DFT results

1. gaseous TiMe, name: methyltitanium: binary-encounter-Bethe (BEB) theory on Hartree-Fock orbitals with an ωB97M-V threshold (remark: not checked against measurements; Hartree-Fock's electronic state may differ from DFT's) Maxwellian EII rate coefficient at kT_e = 2 eV 1.5e-15 m³/s, Maxwellian EII rate coefficient at kT_e = 3 eV 6.2e-15 m³/s, Maxwellian EII rate coefficient at kT_e = 5 eV 2.4e-14 m³/s, Maxwellian EII rate coefficient at kT_e = 10 eV 8.2e-14 m³/s
2. gaseous ZnCl(dmae), name: chloro(2-dimethylaminoethoxo)zinc: binary-encounter-Bethe (BEB) theory on Hartree-Fock orbitals with an ωB97M-V threshold (remark: not checked against measurements) Maxwellian EII rate coefficient at kT_e = 2 eV 3.4e-16 m³/s, Maxwellian EII rate coefficient at kT_e = 3 eV 2.9e-15 m³/s, Maxwellian EII rate coefficient at kT_e = 5 eV 2.1e-14 m³/s, Maxwellian EII rate coefficient at kT_e = 10 eV 1.2e-13 m³/s